Simulation summary

Pb2TeI2 [R-3m] (carriers: electrons) was studied in full matrix elements in PBEsol, on HSE06's bands, where its μ_n computed using full matrix elements equals 210 cm2/V·s. K2ZnSn [Cmcm] (carriers: electrons) was studied in full matrix elements in PBEsol, on HSE06's bands, where its μ_n computed using full matrix elements equals 54 cm2/V·s. Within full matrix elements in PBEsol, on HSE06's bands, KMgP [P4/nmm] (carriers: electrons) is found to have a μ_n computed using full matrix elements of 210 cm2/V·s. RbLiZnO2 [I-4m2] was studied in full matrix elements in PBEsol, on HSE06's bands, where its μ_n computed using full matrix elements equals 53 cm2/V·s. Within full matrix elements in PBEsol, on HSE06's bands, LiSmSe2 [R-3m] (carriers: both) is found to have a μ_n computed using full matrix elements of 77 cm2/V·s and a full-matrix-element hole mobility of 25 cm2/V·s. Within full matrix elements in PBEsol, on HSE06's bands, rock-salt barium telluride [Fm-3m] (carriers: electrons) is found to have a μ_n computed using full matrix elements of 58 cm2/V·s. Rb2ScInO4 [Pmma] was studied in full matrix elements in PBEsol, on HSE06's bands, where its μ_n computed using full matrix elements equals 100 cm2/V·s. Föppl-structure lithium peroxide was studied in full matrix elements in PBEsol, on HSE06's bands, where its μ_n computed using full matrix elements equals 26 cm2/V·s. NaBeN [P4/nmm] (carriers: electrons) was studied in full matrix elements in PBEsol, on HSE06's bands, where its μ_n computed using full matrix elements equals 93 cm2/V·s. Within full matrix elements in PBEsol, on HSE06's bands, KNbS2 [P63/mmc] (carriers: electrons) is found to have a μ_n computed using full matrix elements of 76 cm2/V·s. barium zincate [P3121] (carriers: electrons) was studied in full matrix elements in PBEsol, on HSE06's bands, where its μ_n computed using full matrix elements equals 64 cm2/V·s.